DFT results

Pca2_1 HfO2 (010) slab in vacuum (6 cation layers), polar axis c, 2×1 cell, bare, doped with 2 N for O and 1 O vacancy per 53 Å² cell, dopants in the middle layers | LDA on r2SCAN+rVV10 geometries (remark: not checked against measurements; the doped film is only metastable; includes a rearrangement of a face) | solution energy with NH3 consumed and H2O released: 2.750 eV per N
La2Si2O7 in the amorphous state, reaction Si-O + H2 → Si-H + H-O of one molecule with one Si-O bond, one typical bond, r(Si–O) = 1.61 Å, CN(attacked Si) = 4 O, CN(leaving O) = 1 Si + 2 La, θ at O = 100°, 143° relative to the bond | rev-vdW-DF2 on r2SCAN+rVV10 geometries (remark: not checked against measurements; a learned potential made the glass; the search is unsure in glasses with a metal) | pre-reactive complex energy relative to the separated reactants (free molecule and empty glass): 0.78 eV
bare Pnma-NiSi(010) (shortest cell edge along b), surface Ni atom (bonded to 4 Si, and to Cl of the adsorbate; 0.1 Å above the adsorbate-free surface's top heavy atom; one of 2 alike) beside intact adsorbed PCl3, θ = 0.89 nm⁻² | r2SCAN ΔSCF on r2SCAN+rVV10 geometries (remark: its lab check passed, but had no case like this; the thin slab distorts; the surface is metastable, as it has a lower form; its calibration, in a metal, may not carry over; at best metastable, as a reacted form is lower) | Ni 2p3/2 binding energy (referenced to the Fermi level, calibrated to one measured line): 852.95 eV
diamond(111) fully terminated by F, one per top-layer C atom, etch step (*C)3CF + F(g) → (*C)2CF2 + *C• (F• breaking the C-C back bond), A = 0.88 nm² per surface cell | r2SCAN+rVV10 | interatomic C-F distance in the activated complex (bond made by the reaction): 1.81 Å | C-C distance at the transition state, a bond that the reaction breaks: 2.03 Å | ω_imag at the TS, lower bound on its absolute value: 1066 cm^-1
one chlorine atom introduced into the amorphous Ir45Ta55 structure, in one cell, at the highest saddle of the easiest endless path, with nearby atoms Ta 2.35, Ir 2.38, Ta 2.38, Ta 2.39, Ir 2.50, Ta 2.91 Å away, without zero-point energy | RPBE on rescaled r2SCAN geometries (remark: not checked against measurements; for H in metallic glasses such barriers are mostly above the measured ones; a learned potential made the glass) | Ea,perm (per atom, vs. Cl2 gas): 3.20 eV
hydroxylated α-cristobalite SiO2(101) (single silanols, 4.9 OH/nm²), band of the bend of OH bonded to Si (mixed with the Si-O stretch of OH bonded to Si; motion of the slab's own bonds; 2 modes per cell) at the reacting site before the step O-H* + SiMe3(NEt2) → O-SiMe2(NEt2)* + CH4, A_cell = 1.6 nm² | PBEsol (remark: not checked against measurements) | infrared band strength per cell for out-of-plane polarisation: 30 km/mol
rhombohedral indium gallium zinc oxide (ZnInGaO4) (No. 160), Sr-on-Zn substitution (Sr_{Zn}), ordered host, 1×10²⁰ defects per cm³ in charge state 0 | HSE06 (partly with r2SCAN force constants) + T-matrix and Boltzmann transport (remark: the same calculation in r2SCAN missed its lab check; the real, disordered material conducts heat much less well) | lattice thermal conductivity perpendicular to the c axis at 300 K: 19.0 W m-1 K-1 | κph(300 K) along c: 12.4 W m-1 K-1
Si/Ti-terminated C54-TiSi2(131) with one Ti atom at 2.8 Å depth replaced by Br, c > b > a cell setting, Br does not stay on the site when relaxed | RPBE on rescaled rev-vdW-DF2 geometries (remark: the same calculation in rev-vdW-DF2 missed its lab check on pure metals; a host atom moved far off its site; metastable, as a structure with a displaced host atom lies over 1 eV lower; reference state: a host atom moved far off its site; reference state: metastable, as a structure with a displaced host atom lies lower) | impurity segregation energy, E(this site) − E(same site type 4.6 Å deep): -0.17 eV
amorphous ternary oxide containing indium and gallium in a mole ratio of 2 to 1, O atom (bonded to 1 In and 3 Ga; 2.95 Å from the defect) at an O vacancy (charge 0; the missing O was bonded to 2 In and 2 Ga; nearest metals Ga at 1.6 Å, In at 2.1 Å, Ga at 2.2 Å, In at 2.4 Å and Ga at 3.4 Å) | LAK on r2SCAN geometries (remark: such values missed their lab check; a learned potential made the glass; the structure isn't a minimum in HSE06) | ¹⁷O quadrupole coupling constant (C_Q): 4.36 MHz
amorphous InGaZnO_x (In/Ga/Zn molar ratio 3/2/1), O atom (bonded to 2 In and 2 Ga at 1.87 to 2.46 Å), quenched structure 3, no defects | r2SCAN with semicore states (remark: such values missed their lab check; a learned potential made the glass; the sign means little, as η is near 1) | ¹⁷O quadrupole coupling constant (C_Q): 3.41 MHz
amorphous InGaZnO_x (In/Ga/Zn molar ratio 2/1/2), 28 Zn atoms, quenched structure 7, no defects | r2SCAN (remark: not checked against measurements; a learned potential made the glass) | initial-state contribution to the zinc 1s binding-energy shift, averaged over the 23 atoms bonded to 4 O and referenced to the average of all zinc atoms: 0.03 eV | initial-state contribution to the zinc 1s binding-energy shift, averaged over the 5 atoms bonded to 5 O and referenced to the average of all zinc atoms: -0.15 eV
amorphous In-Ga-Zn oxide (In:Ga:Zn = 1:4:1), random O atom, defect-free | r2SCAN with half a core hole (remark: such values missed their lab check; a learned potential made the glass) | photon energy at which the O K-edge absorption cross-section rises to 0.25 Mb (mean of 64 sites, 1 eV broadening, calibrated on the experimental ZnO peak): 532.52 eV | lowest O K-edge XAS onset energy among 64 sites (at a cross section of 0.25 Mb, broadened by 1 eV, aligned to the experimental ZnO peak): 531.29 eV | 64-site maximum of the O K-shell photoabsorption threshold Eth (0.25 Mb crossing, 1 eV smearing, calibrated to the experimental ZnO peak position): 533.57 eV | site-to-site variation in the oxygen K-edge onset (1σ, 64 sites): 0.47 eV | onset energy of oxygen K-shell absorption (0.25 Mb crossing, 1 eV spectral broadening, calibrated with the measured ZnO peak, average of the 12 atoms with bonds to 2 Ga and 1 Zn): 532.68 eV | photon energy at which the O K-edge absorption cross-section rises to 0.25 Mb (mean of the 14 sites where the absorber is bonded to 3 Ga, 1 eV broadening, calibrated on the experimental ZnO peak): 532.86 eV